Calculated properties

cubic TiNiSb(110) surface (space group F-43m), 12.5 Å film / BLYP (remark: doubtful: it includes the strain energy of another functional's geometry) / E_surf 0.56 J/m^2
LuCuSi (space group P63/mmc), (11-20) surface, 4.1 Å film / HSE06 (remark: doubtful: it includes the strain energy of another functional's geometry) / E_surf 1.52 J/m^2
tetragonal UBi2(100) surface (space group P4/nmm), 4.4 Å film / r2SCAN (remark: not the ground state; doubtful: the cell isn't fully relaxed) / E_surf 0.62 J/m^2
cubic Rh6Al2B(111) surface (space group Fm-3m), 18.0 Å film / r2SCAN / E_surf 1.99 J/m^2
tetragonal Rb4IrO4(100) surface (space group I4/m), 8.2 Å film / r²SCAN+D3(BJ)-ATM (remark: not the ground state; doubtful: it includes the strain energy of another functional's geometry) / E_surf 0.60 J/m^2
Nb2CuC (space group P63/mmc), (11-20) surface, 6.2 Å film / PBEsol / E_surf 2.43 J/m^2
SrLa2 (space group P-3m1), (10-11) surface, 18.6 Å film / r²SCAN+D4 / E_surf 0.63 J/m^2
tetragonal LaRhPdIn2(100) surface (space group P4/nmm), 9.1 Å film / PET-OMAD-S (machine-learned potential) / E_surf 0.79 J/m^2